DFT results

Calculations on AuAgK2O4 (space group P-1, no. 2) with HSE yield a theoretical band gap of 1.7 eV.

With r²SCAN, we obtain for the (010) surface of GaAl2P2As (space group Imm2) (3.9 Å film) a theoretical smallest direct gap of 2.405 eV.

Calculations on an ordered GeS0.5Te0.5(010) slab (space group Cm, no. 8) (8.1 Å film) with GGA-PBEsol (remark: doubtful: it includes the strain energy of another functional's geometry) yield a surface energy of 0.3 J/m².

Calculations on the (001) surface of FeB-type TiSi (space group Pnma) (5.0 Å film) with CHGNet 0.3.0 (machine-learned potential) yield a surface energy of 1.5 J/m².

With r2SCAN+D3(BJ), we obtain for an atomically thin sheet of BiSb5Te9 (space group Cm, no. 8) (2 layers) a theoretical smallest direct gap of 0.659 eV.

With PET-OMat-S (machine-learned potential), we obtain for an atomically thin sheet of Pb3SnTeSSe2 a highest zone-centre vibration of the computed cell of 231.9 cm⁻¹ and an energy of mixing from SnPb3S2Se2 and SnPb3Te2Se2 as such sheets of -5.424 meV/atom.

With GGA-PBE, we obtain for a Ga3Zr(100) slab (space group I4/mmm, no. 139) (5.9 Å film) a work function of 4.1 eV.

With GGA-PBEsol, we obtain for a Mg4S2SeTe(11-20) slab (space group P3m1, no. 156) (4.2 Å film) a surface energy of 0.4 J/m².

Calculations on a Pt3S2Se4(010) slab (space group Cm, no. 8) (7.4 Å film) with GGA-PBE yield a work function of 5.0 eV.

Calculations on Sb at the Sn position in Ti2CSn MAX phase (under +1.6% of biaxial strain in the (0001) plane (on the ordered crystal's own axes), 1 in 8) with GGA-PBEsol (remark: doubtful) yield a substitution energy of 0.1 eV.

With r²SCAN, we obtain for Al2CdS2O2 (space group Imma, no. 74) a theoretical band gap of 1.7 eV.

Calculations on the (11-20) surface of Si2GeSn (space group P3m1) (4.1 Å film, hydrogen-capped) with r²SCAN yield an ionization energy of 5.7 eV.